First-principles data

HSE06 on r2SCAN geometries predicts that an O atom (bonded to 1 In and 2 Ga; 3.05 Å from the defect) at an O vacancy holding two H (charge 0; as two H on metals; the missing O was bonded to 2 In and 1 Zn; nearest metals In at 2.0 Å, In at 2.4 Å, Zn at 3.2 Å, Ga at 3.3 Å and Ga at 3.6 Å) in InGaZnO4 in the amorphous phase (remark: such values missed their lab check; a learned potential made the glass) has an oxygen-17 quadrupolar coupling C_Q of 6.10 MHz.